When the band of the rock of NH2 bonded to Si (mixed with the motion of the slab's own bonds; Si-N stretch of NH2 bonded to Si; the lower in wavenumber of 2 such; 4 modes per cell) at the reacting site before the step N-H* + HfCl4 → N-HfCl3* + HCl on amorphous Si3N4 surface terminated with 4.3 NH2 and 4.3 NH groups per nm² (1.2 nm² cell) is calculated with r2SCAN+rVV10 (remark: such values missed their lab check in r2SCAN+rVV10; one small patch, and a learned potential made the glass), the harmonic frequency ω of the band's lowest-frequency mode is 856 cm^-1 and the harmonic wavenumber of the highest mode in the band is 896 cm^-1.
When the band of the Si-O stretch of OH bonded to Si (2 modes per cell) at the reacting site after the step O-MoCl4* + H2O → O-MoCl3(OH)* + HCl (earlier: MoCl5 binds at O-H and loses Cl as HCl) on α-cristobalite SiO2(101) slab bearing 4.9 single silanols (≡Si-OH) per square nanometer of surface (1.6 nm² cell) is calculated with r2SCAN+rVV10 (remark: such values missed their lab check in r2SCAN+rVV10; the product may have lower forms), the harmonic frequency ω of the band's lowest-frequency mode is 899 cm^-1 and the harmonic wavenumber of the highest mode in the band is 919 cm^-1.
We ran r2SCAN+rVV10 on the band of the bend of SiH bonded to three Si (4 modes per cell) at the reacting site after the step Br* + H* → HBr(g) (at two bonded surface atoms (Ge-Br and Ge-H)) on otherwise H-covered Si(110) (1.3 nm² cell) (remark: the product may have lower forms) and found that its harmonic frequency ω of the band's lowest-frequency mode is 618 cm^-1 and its harmonic wavenumber of the highest mode in the band is 635 cm^-1.